rev-vdW-DF2 predicts that incoming H atom adsorbed on Rh(111) with 10.2 H per nm² already on the surface (slab area 1.57 × 10⁻¹⁴ cm² per cell) (remark: this method missed its lab check on clean surfaces; the clean surface's cell may differ in width) has a coverage-induced change in adsorption energy from the clean surface (positive if weaker) of 0.04 eV.

DFT-r2SCAN predicts that a single O₂ molecule in an interstitial position in amorphous 1:2 In-Ga oxide (cavity-adjacent site, triplet η¹-O₂ on In when q = 0, r(In–O) = 2.61 Å, terminal O not metal-coordinated, EC − EF = 0, relative to O₂(g)) (remark: a learned potential made the glass; not checked against measurements, and a related check on crystals missed; without dispersion; one site in one model) has an energy of formation for charge state 0 of 0.59 eV, an energy of formation for charge state -1 of 0.03 eV and an energy of formation for charge state -2 of -0.30 eV.

DFT-r2SCAN predicts that an O atom (bonded to 1 In and 2 Ga; 1.89 Å from the defect) at interstitial H (charge +1; as a hydroxyl; nearest metals In at 2.7 Å, In at 2.7 Å, Ga at 2.8 Å, In at 2.8 Å and In at 2.9 Å) in amorphous In-Ga oxide (In:Ga = 1:1) (remark: such values missed their lab check; a learned potential made the glass; includes a lasting rearrangement of the glass) has an electric quadrupole coupling constant C_Q of the O-17 nucleus of 4.72 MHz and an electric-field-gradient (EFG) asymmetry η of 0.35.

r2SCAN on HSE06 geometries predicts that an Au atom occupying a Si lattice site in beta-Si₃N₄ (charge -2, spin 1/2, about C1 symmetry, nucleus: Si with 4 N at 1.67 to 1.75 Å, 3.14 Å from the atom with the most spin) (remark: the isotropic part lacks core polarization) has a ²⁹Si isotropic hyperfine coupling constant of 3.89 MHz and a silicon-29 dipolar hyperfine coupling constant (A∥ − A_iso)/2 of -2.24 MHz.

HISS predicts that a missing O atom near the interface of Al₂O₃ on In₀.₅Ga₀.₅As(001) terminated by cations (4.5 Å into the amorphous Al2O3 from interface 2, the lower cation-terminated (001) face of In0.5Ga0.5As against Al2O3, at a site bonded to 3 Al, Fermi level at the VBM of In0.5Ga0.5As, against O2 molecules) (remark: one site in one model; not checked against measurements) has a formation energy for a defect charge of +1 of 4.83 eV and a formation energy for a defect charge of 0 of 7.18 eV.

r2SCAN+rVV10 gives the reaction [C4H10O2Si]H* + MoCl5 → [C4H10O2Si]MoCl4* + HCl at a full inhibitor layer of butyltrihydroxysilane (bound by Si(nBu)(OH)3 + H* → SiC4H11O2* + H2O; 2.8 per nm²), less one molecule per cell, on a-SiO₂ (4.1 OH/nm²) (1.45 nm² of surface per supercell) (remark: an unconfirmed saddle; one patch of a glass that a learned potential made; the slab has a lower form) a Bader atomic charge of the O atom taking part in the reaction, at the transition state of -1.33 e, a Bader atomic charge of the H atom taking part in the reaction, at the transition state of 0.52 e, a Bader atomic charge of the Mo atom taking part in the reaction, at the transition state of 2.20 e and a Bader atomic charge of the Cl atom taking part in the reaction, at the transition state of -0.49 e.

a collision-limit estimate on ωB97M-V//PBE0-D3(BJ) gives the gas-phase reaction SiCpH3 → SiCpH2 + H (remark: not checked against measurements) a common logarithm of an upper bound on the high-pressure-limit rate constant in s⁻¹ at 200 °C of -25.6, a common logarithm of an upper bound on the high-pressure-limit rate constant in s⁻¹ at 300 °C of -18.2 and a common logarithm of an upper bound on the high-pressure-limit rate constant in s⁻¹ at 400 °C of -12.9.

ωB97M-V//ωB97X-D3(BJ) gives the gas-phase dissociation SnCl4(PMe3)⁺ (in loosely held pieces) → SnCl3(PMe3)⁺ + Cl (remark: not checked against measurements) a dissociation energy at 0 K of 1.37 eV.

r2SCAN+rVV10 predicts that the hydroxylated β-Ga₂O₃(010) surface (5.8 terminal OH nm⁻², 5.8 bridging OH nm⁻²) after substitution of F for 5.8 OH nm⁻² (periodic surface cell, 1.37 nm² in area) (remark: from a provisional projection) has an initial-state average ICOHP of the back bonds to O left unbroken, for surface Ga that gains 1 added F neighbors of -5.27 eV and an average Ga-O back-bond ICOHP after surface modification (unbroken bonds, surface Ga with 1 added F) of -5.29 eV.

PBE0-D3(BJ) predicts that gaseous BH2(CF3) has a B-H internuclear separation (center-ligand) of 1.187 Å, a B-C internuclear separation (center-ligand) of 1.596 Å, an IAO charge on the central B of 0.05 e and a Bader partial charge on the B centre of 1.93 e.

HSE06 on r2SCAN geometries gives an O atom (bonded to 3 In and 1 Zn; 3.91 Å from the defect) at interstitial H (charge -1; as H on metal; nearest metals In at 1.8 Å, In at 2.6 Å, In at 2.7 Å, In at 3.0 Å and In at 3.1 Å) in non-crystalline In-Zn oxide of metal composition In:Zn = 5:1 (remark: such values missed their lab check; a learned potential made the glass; usually not the lowest form at this charge) an electric quadrupole coupling constant C_Q of the O-17 nucleus of -2.86 MHz.

ωB97M-V//ωB97X-D3(BJ) predicts that the gas-phase dissociation SH(NMe2) → S(NMe2) + H (remark: not checked against measurements) has a D_0 of 2.92 eV.

DFT-r2SCAN predicts that a Ga atom (bonded to 4 O; 3.15 Å from the defect) at interstitial H (charge +1; as a hydroxyl; nearest metals Zn at 2.5 Å, Zn at 2.5 Å, In at 2.6 Å, Zn at 2.7 Å and Ga at 3.1 Å) in amorphous InGaZnO4 (remark: not checked against measurements; a learned potential made the glass; includes a lasting rearrangement of the glass; without the cell's charged background, about 0.2 eV higher per unit of positive charge; with the core hole its sign may differ) has a Ga 1s BE shift (initial state only) vs. mean Ga BE of the defect-free film of -0.05 eV and a Ga 1s binding energy shift in the initial-state approximation, relative to the same atom without the defect of 0.00 eV.

r2SCAN+rVV10 predicts that the reaction Mo(CO)6 → Mo(CO)5* + CO* at a full inhibitor layer of octylphosphonic acid (bound by OctPO3H2 → PC8H18O3* + ½ H2; 5.4 per nm²) on W (110), bare (1.48 nm² of surface per supercell) (remark: not checked against measurements; from a constrained structure, not a true saddle; the inhibitors move aside, over an unknown barrier) has a ΔE‡ relative to the separated reactants of 8.36 eV, a ΔE‡ (from the adsorbed state) of 8.87 eV and a change in transition-state energy due to the inhibitor (inhibited − uninhibited, most favorable site on each) of 13.96 eV.

DFT-r2SCAN predicts that a Zn atom (bonded to 4 O; 3.63 Å from the defect) at interstitial H (charge -1; as a hydroxyl; nearest metals Ga at 2.5 Å, Zn at 2.8 Å, In at 2.9 Å, Ga at 3.0 Å and Zn at 3.3 Å) in amorphous In-Ga-Zn oxide (In:Ga:Zn = 1:1:2) (remark: not checked against measurements; a learned potential made the glass; metals trap two of the electrons, and in HSE06 such forms are almost never as stable as charge +1; includes a lasting rearrangement of the glass; without the cell's charged background, about 0.2 eV higher per unit of positive charge; with the core hole its sign may differ) has a Zn 1s BE shift (initial state only) vs. mean Zn BE of the defect-free film of 0.13 eV and a Zn 1s binding energy shift in the initial-state approximation, relative to the same atom without the defect of 0.17 eV.

DFT-r2SCAN predicts that a Ga atom (bonded to 4 O at 1.82 to 1.92 Å) in non-crystalline In–Ga–Zn oxide with [In]:[Ga]:[Zn] = 1:3:2 (non-defective cell, melt-quench realization 1) (remark: such values missed their lab check; a learned potential made the glass) has a C_Q(⁷¹Ga) of -15.5 MHz and an electric-field-gradient (EFG) asymmetry η of 0.76.

PBEsol ΔSCF on r2SCAN+rVV10 geometries predicts that an F atom (bonded to Ir of the surface) of reacted hexafluorobutadiene (split into F (on Ir) and C4F5 (on Ir and O)) on 0.25 ML O(fcc)/Ir(111)-(2×2) (adsorption density 0.98 nm⁻²) (remark: not checked against measurements; other products may be lower) has a F 1s binding energy plus the adsorbate-free surface's work function, minus the 1s binding energy of F bonded to C in gaseous C₄F₆ at 1.31 Å from its heavy neighbor of -6.73 eV.

scalar-relativistic ωB97M-V gives an isolated pair of neutral In and Re atoms (lowest electronic state found, relative to the separate atoms) (remark: not checked against measurements) an interatomic potential at 0.4 Å of 8130.2 eV, an interatomic potential at 0.45 Å of 5616.5 eV, an interatomic potential at 0.5 Å of 3997.4 eV, an interatomic potential at 0.6 Å of 2179.8 eV, an interatomic potential at 0.7 Å of 1249.4 eV and an interatomic potential at 0.8 Å of 732.8 eV.

DFT-r2SCAN predicts that an In atom (bonded to 5 O; to 6 O without the defect; 3.77 Å from the defect) at interstitial H (charge -1; as a hydroxyl; nearest metals Ga at 2.4 Å, Ga at 2.6 Å, Zn at 2.6 Å, In at 2.7 Å and In at 2.8 Å) in non-crystalline In–Ga–Zn oxide with [In]:[Ga]:[Zn] = 5:1:3 (remark: not checked against measurements; a learned potential made the glass; it may ionize in a larger cell; metals trap two of the electrons, and in HSE06 such forms are almost never as stable as charge +1; includes a lasting rearrangement of the glass; without the cell's charged background, about 0.2 eV higher per unit of positive charge; with the core hole its sign may differ) has an In 1s BE shift (initial state only) vs. mean In BE of the defect-free film of -0.19 eV and an In 1s binding energy shift in the initial-state approximation, relative to the same atom without the defect of -0.62 eV.

CCSD(T)//ωB97X-D3(BJ) predicts that the gas-phase dissociative electron attachment e⁻ + SnMe3 → SnMe2 + CH3⁻ (remark: not checked against measurements) has a thermodynamic threshold (T = 0 K) of 1.58 eV.

B3LYP-D4/C-PCM with 12 explicit outer waters predicts that the aqueous [ZrCl₃(H₂O)₄]⁺ ion (spin singlet, pentagonal-bipyramidal coordination) has a ⟨d(Zr–Cl)⟩ of 2.510 Å, a Zr–water bond distance (avg.) of 2.215 Å, a count of donated hydrogen bonds to outer-sphere water of 8 and a number of hydrogen bonds accepted from outer-sphere water molecules of 2.

scalar-relativistic MP2 gives a pair of neutral Ga and Ta atoms in vacuum (lowest state identified, spin-unrestricted SCF) (remark: unlike r2SCAN's) a net number of unpaired electrons at 1.5 Å of 0.00, a net number of unpaired electrons at 1.6 Å of 0.00, a net number of unpaired electrons at 2 Å of 0.00 and a net number of unpaired electrons at 2.2 Å of 0.00.

ωB97M-V/SMD//B3LYP-D4 with no outer waters gives aqueous [Ru(H2O)6]²⁺ (octahedral, singlet) a Wiberg bond order between Ru and coordinated water of 0.29.

HSE06 (relaxed in HSE06) gives fluorine substituting for oxygen in amorphous gallium zinc oxide with Ga:Zn = 1:1 (in place of an O atom that had two Ga neighbors at 1.83 and 1.88 Å and one Zn neighbor at 1.99 Å) (remark: a learned potential made the glass; not checked against measurements; one site in one model; includes a lasting rearrangement of the glass) a charge-state transition level (-1/+1) under the CBM of 0.17 eV.

rev-vdW-DF2 predicts that the TaN(101̄1) surface reaction Ta(CH₃O)₂(NH)* → Ta(CH₃O)₂N* + H* (ε phase, N-terminated slab) (remark: this method missed its lab check) has an intrinsic activation energy of the surface step, from the adsorbed reactant of 0.97 eV.

PBEsol on HSE06 geometries gives a vacancy of Hf next to a vacancy of O in monoclinic HfO2 in P21/c (charge -1, spin 1/2, on the O site with 3 Hf at a mean 2.08 Å, about C1 symmetry, nucleus: O with 3 Hf at 2.04 to 2.11 Å, 2.55 Å from the atom with the most spin) (remark: this charge is never the stable one; the sign means little, as η is near 1) a ¹⁷O NQCC of -0.71 MHz.

transition-state theory on r2SCAN+rVV10 predicts that the reaction [C2H5O]* + HfCl4 → Cl* + [C2H5O]HfCl3 at a full inhibitor layer of ethanol (bound by EtOH + OH* → C2H5O* + H2O; 4.5 per nm²), less one molecule per cell, on hydroxylated monoclinic ZrO₂(1̄11) with 4.5 bridging OH nm⁻² (surface cell area 1.33 nm², p = 10 Pa) (remark: not checked against measurements; no saddle was found; the products lie above the transition state; with estimated vibrations) has a log10(net TOF / s⁻¹) at 150 °C, without competing reactions of -12.2, a log10(net TOF / s⁻¹) at 250 °C, without competing reactions of -6.2 and a log10(net TOF / s⁻¹) at 350 °C, without competing reactions of -2.2.

rev-vdW-DF2 gives RuCp2 adsorbed on TiN(111), with a full layer of NH in the places of the next N (undissociated, 1.08 molecules/nm²) (remark: not checked against measurements; an idealized termination) an E_ads (negative for stable adsorption) of -0.51 eV.

r2SCAN-D4//ωB97X-D3(BJ) gives the gas-phase dissociative ionization e⁻ + Sc(OMe) → Sc⁺ + OCH3 + 2 e⁻ (remark: not checked against measurements; an electronic state is unsure) a thermodynamic threshold (T = 0 K) of 10.73 eV.

RPBE on r2SCAN geometries predicts that interstitially incorporated Mo in amorphous Ru₅₀Ti₅₀ (starting positions at the largest voids, after relaxation, mean over sites) (remark: not checked against measurements; a learned potential made the glass; the glass settled further at some sites) has a solution energy relative to bulk Mo of 0.50 eV.

ωB97X-D3(BJ) predicts that gaseous BH(OH)2 (name: dihydroxyborane) has a ZPE correction of 1.165 eV, a lowest harmonic vibrational wavenumber of 478 cm^-1 and a maximum harmonic wavenumber ν̃_max of 3918 cm^-1.

HSE06-D3(BJ)//r2SCAN+rVV10 gives the reaction O-[C4H12NSi]* + AlMe3 → O-AlMe2* + [C4H12NSi]Me (AlMe3 = trimethylaluminium) at a full inhibitor layer of bis(dimethylamino)dimethylsilane (bound by SiMe2(NMe2)2 + H* → SiC4H12N* + C2H7N; 1.8 per nm²) on a-Al₂O₃ (7.2 OH/nm²) (1.11 nm² of surface per supercell) (remark: not checked against measurements; one patch of a glass that a learned potential made; the slab has a lower form) an energy of the adsorbed products relative to the separated reactants of -0.69 eV and a ΔE, separated reactants → separated products of -0.05 eV.